{"formula": "C", "sg": "Fd-3m", "case": "Si on C's site next to a vacancy of C, in its lowest form at each charge", "xc": "HSE", "relaxation volume ΔV_rel of the 0 charge state [Å^3]": 3.2, "formation energy sensitivity to equibiaxial tensile strain in the (001) plane for the defect with charge 0, ∂E_form/∂ε [meV/%]": -164, "dE_f/dε for uniaxial stress ∥ [110] (ε > 0 in tension, q = 0, min. over orientations) [meV/%]": -222, "strain derivative of the defect formation energy for uniaxial stress along [110] (tensile strain positive), charge state 0, maximum over defect orientations [meV/%]": 60}
{"formula": "protonolysis reaction NbCl5(g) + N2H4(g) → Nb(NH2NH)Cl4(g) + HCl(g)", "xc": "PW6B95-D3(BJ)//ωB97X-D3(BJ)", "remark": "the same calculation in ωB97M-V missed its lab check on activation energies", "TS enthalpy at 298 K relative to separated reactants (singlet pathway, step 1 of 2) [kJ mol⁻¹]": -19.7}
{"formula": "an isolated pair of neutral Ne and Y atoms", "case": "lowest electronic state found, classical scattering by the repulsive part of the potential, by centre-of-mass energy", "xc": "scalar-relativistic Hartree-Fock", "remark": "not checked against measurements", "σMT(E = 100 eV) [Å²]": 3.15, "σMT(E = 300 eV) [Å²]": 1.79, "σMT(E = 1000 eV) [Å²]": 0.895, "σMT(E = 3000 eV) [Å²]": 0.403}
{"formula": "GaN", "case": "tungsten interstitial defect (W_i), M_tot = 1 μ_B at q = +1, M_tot = 0 μ_B at q = 0", "xc": "HISS", "remark": "the same atoms are lower as another defect; such barriers missed their lab check, and real ones can be far lower", "classical barrier to electron trapping by the defect in charge state +1, from configuration-coordinate curves [eV]": 0.04, "ΔEb for e⁻ capture (Marcus), initial charge state +1 [eV]": 0.04}